Simulation summary

| compound | symmetry | case | theory | remark | result |
|---|---|---|---|---|---|
| amorphous Al2O3 with 7.2 OH/nm² | - | reaction [C4H10N]* + MoO2Cl2 → Cl* + [C4H10N]MoO2Cl* at a full inhibitor layer of butylamine (bound by BuNH2 + OH* → C4H10N* + H2O; 3.6 per nm²), less one molecule per cell,, 10 Pa gas pressure, 1.11 nm² cell | transition-state theory on ωB97M-V//r2SCAN+rVV10 | not checked against measurements; an unconfirmed saddle; one patch of a glass that a learned potential made; other bonds change too; the product can fall back, so it assumes a further step that takes 1 s; the slab has a lower form; with estimated vibrations | log10 of the net rate per site in s⁻¹ at 250 °C, ignoring competing reactions -1.2; log10 of the net rate per site in s⁻¹ at 400 °C, ignoring competing reactions -1.1; log10 of the net rate per site in s⁻¹ at 550 °C, ignoring competing reactions -2.2 |
| cubic In2O3 | - | V_O–V_O pair, N↑ − N↓ equivalent to 1 μB at q = +3 and 0 μB at q = +2, higher-lying local minimum at q = +3 | HSE | one charge is never the lowest (negative U); the pair isn't bound at some charges; such energies were too low in their lab check | vertical transition energy for radiative electron capture, initial charge state +3 0.73 eV; vertical optical ionization energy, electron to the conduction band, initial charge state +2 2.05 eV |
| the aqueous cleavage of the Ti-N bond of Ti(OH)3-NHTi(OH)3 (a cluster model of the oxidised surface of a nitride of Ti) by two HF | - | 3 further explicit waters, etchant at 1 mol/L, its parts already together, a path on which the metal first binds the new group | r2SCAN-D4/SMD//B3LYP-D4 | this method missed its lab check; includes the metal's uptake of water; the metal may hold too few waters; forms with a further bridge, which can be much lower, were left out | G_rel of the reactant complex (RC) at 25 °C, with the infinitely separated reactants set to zero -38.8 kJ/mol; G(TS1) − G(separated reactants) for Ti–F bond formation with H transfer at 25 °C -34.7 kJ/mol; G_rel of the 1st intermediate (intact bond, new metal-bound group other than H2O, T = 25 °C, referenced to separated reactants) -72.7 kJ/mol; ΔG_TS2 relative to the free reactants (Ti-F bond forming, T = 25 °C) -58.5 kJ/mol; second-intermediate free energy referenced to the free reactants (bond not yet broken, entering group other than water bonded to the metal, 25 °C) -100.0 kJ/mol; Gibbs free energy change from the separated reactants to the product complex at 25 °C -140.3 kJ/mol |
| non-crystalline Ga-Zn oxide of metal composition Ga:Zn = 5:1 | - | O atom (bonded to 3 Ga at 1.85 to 1.88 Å), quenched sample no. 2, free of defects | r2SCAN with semicore states | such values missed their lab check; a learned potential made the glass | electric quadrupole coupling constant C_Q of the O-17 nucleus 5.97 MHz |
| gas-phase dissociative ionization e⁻ + SiF3(OiPr) → SiF3 + OiPr⁺ (rearranged) + 2 e⁻ | - | - | PBE0-D3(BJ)//ωB97X-D3(BJ) | not checked against measurements | 0 K thermochemical limit for the reaction 10.84 eV |
| gaseous TiCl(OtBu) | - | name: (tert-butoxo)chlorotitanium | ωB97M-V//ωB97X-D3(BJ) | not checked against measurements | adiabatic electron affinity EA_ad 0.99 eV |
| third transition state in the aqueous cleavage of the Si-Si bond of Si(SiH3)2(OH)-SiH3 (a cluster model of silicon) by F⁻ | - | 1 further explicit water, etchant at 1 mol/L, associative path; at this point: H transfer | ωB97M-V/SMD//B3LYP-D4 | - | IAO-derived charge of the silicon center 1.10 e; IAO partial charge of the leaving silicon atom -0.10 e |
| the gas-phase dissociative electron attachment e⁻ + Me2NNH2 → (CH3)2NNH + H⁻ | - | parent molecule: 1,1-dimethylhydrazine | B2GP-PLYP-D3(BJ)//ωB97X-D3(BJ) | not checked against measurements | 0 K thermochemical limit for the reaction 2.79 eV |
| Be,O-codoped wurtzite AlN with 4.17% of the cation sites occupied by Be and 4.17% of the anion sites by O | - | relaxed lattice parameters and positions (zero stress), one Al46Be2N46O2 SQS, no configurational averaging | GGA-PBEsol | the same calculation in r2SCAN+rVV10 missed its lab check | thickness coupling coefficient kt² 8.0 % |
| C2 on β-Mo2N(001) with both Mo and N atoms in the terminating layer | - | - | rev-vdW-DF2 | - | smallest bond length between C of the adsorbate and Mo of the surface 2.04 Å; intramolecular C–C bond length of the adsorbed species 1.32 Å |
| clean (110) surface of tungsten | - | reaction Ru(tmm)(CO)3 → C7H5O3Ru* + H* (by C-H scission; Ru(tmm)(CO)3 = tricarbonyl(trimethylenemethane)ruthenium) at a full inhibitor layer of (dimethylamino)trimethylsilane (bound by SiMe3(NMe2) → SiC5H14N* + ½ H2; 2.0 per nm²), 10 Pa gas pressure, 1.48 nm² cell | transition-state theory on rev-vdW-DF2//r2SCAN+rVV10 | not checked against measurements; assumes that the H is carried off; with estimated vibrations | log10 of the net rate per site in s⁻¹ at 150 °C, ignoring competing reactions -9.5; log10 of the net rate per site in s⁻¹ at 250 °C, ignoring competing reactions -8.3; log10 of the net rate per site in s⁻¹ at 350 °C, ignoring competing reactions -7.5 |
| amorphous In-Zn oxide (In:Zn = 2:1) | - | H atom (neighbours Zn at 1.75 Å (which has 4 O), In at 2.12 Å (5 O); nearest O at 2.40 and 2.56 Å) with the most spin in its sphere at interstitial H (charge 0; as H on metal; nearest metals Zn at 1.7 Å, In at 2.1 Å, Zn at 3.0 Å, Zn at 3.3 Å and In at 3.4 Å) | LAK on r2SCAN geometries | a learned potential made the glass; the structure isn't a minimum in HSE06; this form is never the stable one in HSE06 | site-projected s spin magnetisation (PAW sphere) 0.195 electrons |
| hydrogen interstitial defect in a-In-Ga-O, In/Ga = 1/5 | - | number of atoms: 180, sample index: 6 | r2SCAN + transition-state theory | a learned potential made the glass; not checked against measurements | DH/DD at 100 °C 1.3; DH/DD at 200 °C 1.3; DH/DD at 300 °C 1.4; DH/DD at 400 °C 1.4 |
| gas-phase reaction Ti(MeCp)I3 → Ti(MeCp)I2 + I | - | - | ωB97M(2)//PBE0-D3(BJ) | - | bond strength as the dissociation enthalpy at T = 298 K 241.5 kJ/mol |
| amorphous In-Ga-Zn oxide (In:Ga:Zn = 1:2:1) | - | In atom (bonded to 5 O; 3.99 Å from the defect) at interstitial H (charge -1; as a hydroxyl; nearest metals Zn at 2.5 Å, Zn at 2.5 Å, Zn at 2.5 Å, Ga at 3.2 Å and Ga at 3.2 Å) | r²SCAN | such values missed their lab check, which had only other elements; a learned potential made the glass; metals trap two of the electrons, and in HSE06 such forms are almost never as stable as charge +1; includes a lasting rearrangement of the glass | ¹¹⁵In nuclear quadrupole coupling constant (C_Q) -134 MHz; asymmetry ηQ of the quadrupole coupling tensor 0.35 |
| dipolar dissociation (DD) channel e⁻ + IrO2(OH)2 → O⁻ + [IrO(OH)2]⁺ + e⁻ (gas phase) | - | - | B2GP-PLYP-D3(BJ)//ωB97X-D3(BJ) | not checked against measurements | 0 K thermochemical limit for the reaction 10.94 eV |
| ZrO2:Sc (Pca2₁, 6.25% cation-site substitution, 1.56% of O sites vacant for charge balance) | - | (111) film, in-plane biaxial strain +3%, a single quasi-random Zr30Sc2O63 configuration | r²SCAN | not checked against measurements; the polar phase is strongly distorted | a 5.340 Å; unit-cell edge b 5.134 Å; unit-cell edge c 5.150 Å |
| Ir | No. 225 | freestanding (100) thin film (t = 0.77 nm), 4 layers of atoms, upper face decorated with ordered fluorine adatoms (6.7 nm⁻²), J ∥ [001], T = 300 K | r²SCAN | not checked against measurements | ballistic conductance per width G/W at -0.2 eV relative to the Fermi level 15.4 G₀/nm; ballistic conductance per width G/W at -0.1 eV relative to the Fermi level 15.5 G₀/nm; ballistic conductance per width G/W at +0.1 eV relative to the Fermi level 15.0 G₀/nm; ballistic conductance per width G/W at +0.2 eV relative to the Fermi level 13.4 G₀/nm |
| TaF2 adspecies on the Al termination of Al3Ta(110) | - | - | rev-vdW-DF2 | this method missed its lab check | formation energy relative to Ta(s), HF(g) and H2(g) -2.05 eV |
| perovskite SrHfO3 | - | stress-free, space group Pnma, pseudocubic axes a ≤ b ≤ c, single domain at 0 K and fixed strain | DFT-LDA | - | static relative permittivity along the a axis 29.2; b-axis static dielectric constant 27.1; static εr along c 27.1 |
| surface reaction RuH(PF2)2(PF3)2_ads → RuH(PF2)2(PF3)_ads + PF3_ads over Ru(0001) | - | - | rev-vdW-DF2 | this method missed its lab check; a bond is so stretched that an adsorbate may be little more than its pieces; the barrier may be far too high, as the path may not begin at the reactant's lowest pose; the path may not begin at the reactant's pose | transition-state energy relative to the adsorbed reactant 0.47 eV |
| amorphous SiO2 with 4.1 OH per nm² | - | MoO2Cl2 adsorbed on a full inhibitor layer of 1,2,4-triazole (bound by triazole + OH* → C2H2N3* + H2O; 3.4 per nm²), less one molecule per cell,, 1.45 nm² cell | HSE06-D3(BJ)//r2SCAN+rVV10 | not checked against measurements; one patch of a glass that a learned potential made; the slab has a lower form | molecular adsorption energy (negative if bound) -1.10 eV |
| amorphous InGaZnO4 quenched at 270 K/ps | - | O atom (neighbours Zn at 2.09 Å (which has 4 O), In at 2.11 Å (5 O), In at 2.19 Å (6 O), In at 2.22 Å (5 O); 2.65 Å from the defect) at an O vacancy (charge 0; the missing O was bonded to 2 In and 1 Ga; nearest metals Ga at 1.7 Å, In at 2.0 Å, In at 2.5 Å, Zn at 2.9 Å and In at 3.0 Å) | r²SCAN | not checked against measurements; a learned potential made the glass; with the core hole its sign may differ | O 1s XPS binding energy shift (initial-state approximation) referenced to the mean of all O sites in the defect-free film 0.47 eV; initial-state O 1s core-level binding energy shift relative to the same atom in the defect-free structure 0.29 eV |
| Si substituting for Co at the coincidence interface of B20 CoSi(001) with Ti(0001) | - | substituting for Co 1.1 Å from the interface plane, towards the Ti, one antisite atom per 1.15 nm², matched at 6:15 surface cells, rotated by 0°, Ti strained by 3.4% and -0.5% | r²SCAN | not checked against measurements; an idealized interface, with no sites tried inside the Ti; the partner has distorted; may not be fully relaxed; the host has moments that may be an artifact; the interface was relaxed in a higher electronic state; an atom of the other material was displaced; the antisite atom relaxes over 1 Å off that site | E_seg vs. substitutional solute in bulk CoSi (E_seg < 0: segregation favored) -4.16 eV |